cubic NaOsF₆ (Fm-3m)
functional: DFT (r2SCAN)
net magnetic moment μ: 0.00 μ_B/atom

trigonal RbMgMoCl₆ (P312)
functional: r²SCAN+U+rVV10
net magnetic moment μ: 0.33 μ_B/atom

Cu2MnCr3O8 (R-3m)
functional: r²SCAN+U
net magnetic moment μ: 0.79 μ_B/atom

triclinic InPuSn₂Cl₈ (P-1)
functional: r²SCAN+U
net magnetic moment μ: 0.42 μ_B/atom

monoclinic FeIrAs₆ (C2/m)
functional: DFT (r2SCAN)
net magnetic moment μ: 0.00 μ_B/atom

orthorhombic Mn₂Pd₈As (Immm)
functional: DFT (r2SCAN)
net magnetic moment μ: 0.00 μ_B/atom

monoclinic V₂Zn (P2₁/m)
functional: DFT (r2SCAN)
net magnetic moment μ: 0.41 μ_B/atom

hexagonal Ca₂La₃Ge₃ (P6₃/mcm)
functional: DFT (r2SCAN)
net magnetic moment μ: 0.00 μ_B/atom